Computed values

| Compound | Symmetry | System | Theory | Remark | me* [m0] |
|---|---|---|---|---|---|
| trigonal TeP₂O₆ClF | P3 | - | HSE06+D3 | doubtful | 1.16 |
| monoclinic Ca₂MnBr₆ | C2/m | isolated sheet, 2 layers thick | rVV10 | - | 1.57 |
| tetragonal ordered Cd₀.₂Hg₀.₄Zn₀.₄Se | I4̄m2 | - | r2SCAN+D4 | - | 0.05 |
| InSnBr3 | R-3 | - | HLE17 | - | 0.93 |
| InGa2Al3Sb2P4 | P1 | - | r²SCAN | doubtful | 0.28 |
| tetragonal NaMg₂AlSe₄ | I4̄2m | - | PBEsol | - | 0.20 |
| orthorhombic CsClF₂ | Pnnm | - | r²SCAN | doubtful: it relaxed to a cell whose proportions differ from the given one's by over 8% | 3.48 |
| Sr3CoC3N3 | P63/m | - | PBEsol | - | 0.94 |
| orthorhombic ordered GeS₀.₅Te₀.₅ | Pmc2₁ | isolated sheet, 1-layer-thick film | HISS | - | 0.52 |
| monoclinic ordered BeSnP₀.₅As₁.₅ | C2 | - | r²SCAN | - | 0.31 |
| rhombohedral Li₁₂Ta₃BiO₁₆ | R3m | - | PBEsol | - | 1.76 |
| monoclinic Na₃SbCo₂O₆ | C2/m | - | HSE06 | - | 0.38 |